{"formula": "GdTa3O9", "sg": "P21/m", "xc": "r2SCANh", "E_g (r2SCANh) [eV]": 4.68, "E_g,dir − E_g (r2SCANh) [eV]": 0.16}
{"formula": "Na4FeO4", "sg": "P-1", "xc": "r2SCANh", "E_g (r2SCANh) [eV]": 2.08, "E_g,dir − E_g (r2SCANh) [eV]": 0.00}
{"formula": "NiSn(BO3)2", "sg": "R-3", "xc": "r2SCANh", "E_g (r2SCANh) [eV]": 4.75, "E_g,dir − E_g (r2SCANh) [eV]": 0.22}
{"formula": "BiFe7(PO4)8", "sg": "P1", "xc": "r2SCANh", "E_g (r2SCANh) [eV]": 3.45, "E_g,dir − E_g (r2SCANh) [eV]": 0.02}
{"formula": "NiSiO3", "sg": "C2/c", "xc": "r2SCANh", "E_g (r2SCANh) [eV]": 4.20, "E_g,dir − E_g (r2SCANh) [eV]": 0.03}
{"formula": "Mn23SnF48", "sg": "P1", "xc": "r2SCANh", "E_g (r2SCANh) [eV]": 4.38}